Simulation summary

monoclinic BiAsTe (space group C2/m, no. 12), at 1 GPa; rev-vdW-DF2 (remark: without LO-TO splitting); highest zone-center phonon frequency: 208 cm⁻¹
tetragonal FeRh3Al2 (space group P4/mmm, no. 123), -1.5% uniaxial deformation along [100]; GGA-PBEsol; volume: 13.0 Å³ per atom